NaInTaCl₆ (P3̄1c) was studied in r²SCAN+rVV10, where its other spins edge below the valence band top equals 1.54 eV and its other spins edge above the conduction band bottom equals 0.40 eV.

Within r²SCAN+U, KNa₂CeI₆ (R3) is found to have an other spins edge below the valence band top of 0.57 eV and an other spins edge above the conduction band bottom of 0.89 eV.

Within r²SCAN+U, InPuBr₄ (C2/c) is found to have an other spins edge below the valence band top of 0.13 eV and an other spins edge above the conduction band bottom of 1.71 eV.

Within r²SCAN+U, GeV2O6 (P-1) is found to have an other spins edge below the valence band top of 1.35 eV and an other spins edge above the conduction band bottom of 0.75 eV.

Within r²SCAN+U, MgIn₂VO₆ (P1) is found to have an other spins edge below the valence band top of 1.36 eV and an other spins edge above the conduction band bottom of 0.75 eV.

EuB₄O₇ (Pmn2₁) was studied in r²SCAN, where its other spins edge below the valence band top equals 4.90 eV and its other spins edge above the conduction band bottom equals 0.87 eV.

ZnPaMo₂O₈ (I4̄) was studied in r²SCAN+U, where its other spins edge below the valence band top equals 1.70 eV and its other spins edge above the conduction band bottom equals 0.63 eV.

Co2VO3(PO4) (Cm) was studied in r²SCAN+U, where its other spins edge below the valence band top equals 0.09 eV and its other spins edge above the conduction band bottom equals 0.08 eV.

RbNiAsF₆ (P3) was studied in r²SCAN+U, where its other spins edge below the valence band top equals 0.11 eV and its other spins edge above the conduction band bottom equals 0.79 eV.

Within r²SCAN+rVV10, AgVP2Se6 (P1) is found to have an other spins edge below the valence band top of 0.14 eV and an other spins edge above the conduction band bottom of 1.01 eV.

CuMg₃₀NiO₃₂ (P4/mmm) was studied in r²SCAN+U, where its other spins edge below the valence band top equals 0.44 eV and its other spins edge above the conduction band bottom equals 2.26 eV.

TiV(PO₄)₂ (P1) was studied in r²SCAN+U, where its other spins edge below the valence band top equals 0.21 eV and its other spins edge above the conduction band bottom equals 0.13 eV.